r2SCAN predicts that Cu4O3 [I41/amd] has an elastic stiffness C11 of 196 GPa, an elastic stiffness C12 of 68.4 GPa, an elastic stiffness C13 of 131 GPa, an elastic stiffness C33 of 272 GPa, an elastic stiffness C44 of 13.4 GPa and an elastic stiffness C66 of 8.9 GPa.
r2SCAN+rVV10 gives C18H16FNO2S2 [P-1] an effective electron mass at 18° to the c direction of 14 m_0 and an effective electron mass at 23° to the [111] direction of 30 m_0.
r2SCAN+rVV10 predicts that TaNb2VTe8 [R3m] has an electric field gradient V_zz at Ta of -19.5 ×10²¹ V/m², a η of the EFG at Ta of 0.00, an absolute value of eQV_zz/h at the tantalum nucleus of 1497 MHz, a maximum tantalum nuclear quadrupole resonance (NQR) frequency of 321 MHz, an electric field gradient V_zz at V of -5.86 ×10²¹ V/m² and a η of the EFG at V of 0.00.
r2SCAN predicts that TiSnBi [Fddd] has a mean atomic volume of 23 Å³/atom.
r2SCAN predicts that AlB2-type HfB2 [P6/mmm] has a color coordinate L* of 77, a CIELAB a* of 1, a CIELAB b* (+ yellow, − blue) of 0.00 and a chroma (C*_ab) of 2.
r2SCAN+rVV10 gives CsGaGeSe3 [Cmcm] an electron density-of-states effective mass of 0.48 m_0, an electron effective density of states (Nc) at room temperature of 8.4e+18 cm⁻³, an energy offset of the second conduction band from the first of 0.20 eV, a m_h of 0.32 m_0, a hole DOS effective mass of 0.69 m_0 and an effective density of states for holes at room temperature of 1.4e+19 cm⁻³.
r2SCAN+rVV10 predicts that Br2Cl2In2Sn [C2/m] has a formation energy relative to the convex hull of 76 meV/atom, a cohesion energy of 2.94 eV atom⁻¹, a mass per unit volume of 4.34 g/cm^3 and a heat of formation with spin-orbit effects included of -0.876 eV atom⁻¹.
r2SCAN predicts that Ge2MoV5 [P-4m2] has a bulk modulus of 208 GPa.
r2SCAN gives BaGaMgZn2 [Imm2] a calculated E_g of 0.0 eV.
r2SCAN predicts that HfZn6Zr [P-6m2] has a Hf 5d projected DOS at the Fermi level (states/eV per Hf atom) of 1.12, a Zr 4d projected DOS at the Fermi level (states/eV per Zr atom) of 1.13 and a Zn 3d projected DOS at the Fermi level (states/eV per Zn atom) of 0.016.
r2SCAN+rVV10 gives BaCuNpSe3 [P21/m] an absolute value of eQV_zz/h at the copper nucleus of 7.34 MHz and a maximum copper nuclear quadrupole resonance (NQR) frequency of 3.79 MHz.
r2SCAN gives O6PaTi2 [P-31m] a minimum titanium–oxygen bond distance d_min of 1.99 Å and a minimum protactinium–oxygen bond distance d_min of 2.20 Å.
r2SCAN+rVV10 gives Bi6GeSe10 [R-3m] an electron density-of-states effective mass of 0.22 m_0, an electron effective density of states (Nc) at room temperature of 2.5e+18 cm⁻³, an energy offset of the second conduction band from the first of 0.01 eV, a m_h of 0.38 m_0, a hole DOS effective mass of 0.35 m_0 and an effective density of states for holes at room temperature of 5.1e+18 cm⁻³.
r2SCAN predicts that LuNi4Au [F-43m] has a real relative permittivity (n² − k²) at 633 nm of -11 and a dielectric loss factor ε″ at 633 nm wavelength of 24.
r2SCAN gives Al4Fe8U [I4/mmm] a color coordinate L* of 82, a CIELAB a* of -1, a CIELAB b* (+ yellow, − blue) of 5 and a chroma (C*_ab) of 5.
r2SCAN predicts that Ga3Nb2Zr3 [P63/mcm] has an unscreened free-carrier plasma energy ħω_p of 2.55 eV, a minimum unscreened ħω_p over polarizations of 2.26 eV, a lowest plasmon excitation energy of 17.30 eV, a solar absorptivity of the opaque material of 45 %, a T_vis of a 10 nm film of 20 % and an energy width ΔE of the hyperbolic window of 0.00 eV.
r2SCAN+rVV10 gives C2H5CdN3O5S [P-1] an electric field gradient V_zz at S of 1.25 ×10²¹ V/m², a η of the EFG at S of 1, an absolute value of eQV_zz/h at the sulfur nucleus of 2.10 MHz and a maximum sulfur nuclear quadrupole resonance (NQR) frequency of 1.21 MHz.
r2SCAN gives Rb10Au4Se [R-3m] a total spin magnetization with SOC of 2.93 μB per formula unit.
r2SCAN predicts that AuBaGaIn2 [I4mm] (remark: metallic, and in good metals electrons carry most of the heat) has a bulk-to-shear modulus ratio of 1.87, a speed of sound (longitudinal) of 3.44 km s⁻¹, a sound velocity v_T (shear mode) of 1.92 km s⁻¹, an average speed of sound of 2.14 km s⁻¹, a Debye temperature θ_D of 216 K and a κ_ph,min of 0.46 W m-1 K-1.
r2SCAN predicts that MgScY [Cmcm] has a ρλ along the worst axis of 47.9 ×10⁻¹⁶ Ω m² and a transport spin polarization P_t of -4 %.
r2SCAN predicts that AuRuY2 [Fm-3m] has a C_abs/V of a small sphere in water (400–700 nm) of 21 μm²/μm³ and a C_abs/V of a small sphere in water (700–1350 nm) of 6.2 μm²/μm³.
r2SCAN predicts that PbRu4Sc5 [P4/mmm] has a ⟨ε_2^inter⟩ (800–2500 nm) of 40.
r2SCAN predicts that CuPt2Y2 [Immm] has an interband imaginary permittivity ε″ at 3 eV of 10 and an interband imaginary permittivity ε″ at 5 eV of 8.1.
r2SCAN gives La2Ni3InSn4 [P-4m2] a minimum nickel–tin bond distance d_min of 2.50 Å, a minimum indium–tin bond distance d_min of 2.79 Å and a minimum lanthanum–tin bond distance d_min of 3.37 Å.
r2SCAN+rVV10 gives C14H14N4S2 [P21/c] a ⟨q_Bader⟩(C) of 0.23 e, a ⟨q_Bader⟩(H) of 0.14 e, a ⟨q_Bader⟩(N) of -1.31 e and a ⟨q_Bader⟩(S) of 0.02 e.
r2SCAN gives GaNb14V [P4/mmm] a formation energy per atom of 0.0 eV atom⁻¹.
r2SCAN+rVV10 gives Mn2SeTe3 [Pm] a mean atomic volume of 25 Å³/atom.
r2SCAN shifted to the HSE06 gap+SOC predicts that BiO(NO3) [Aem2] has a long-wavelength refractive index of 2.08, an electronic part of the relative permittivity (ε_el) of 4.34, a refractive index at 589 nm of 2.16, a static electronic birefringence of 0.142, a double refraction for 589 nm light of 0.162 and an Abbe number of 20.
r2SCAN predicts that MoPt4Rh4 [P1] has a real relative permittivity (n² − k²) at 633 nm of -28 and a dielectric loss factor ε″ at 633 nm wavelength of 40.
r2SCAN gives Al4FeNi2 [R-3m] a color coordinate L* of 77, a CIELAB a* of 0.00, a CIELAB b* (+ yellow, − blue) of 13 and a chroma (C*_ab) of 13.
r2SCAN gives InPdZn11 [C2/m] an intraband plasma frequency of 6.76 eV, a root-mean-square Fermi velocity of 9.67 ×10⁵ m/s, a ρ_0 × λ of 11.3 ×10⁻¹⁶ Ω m², a minimum unscreened plasma frequency of 6.55 eV, an ω_p,max of 6.90 eV and a resistivity–mean free path product along the best axis of 10.9 ×10⁻¹⁶ Ω m².
r2SCAN predicts that AuGdPb [F-43m] has a calculated E_g of 0.0 eV.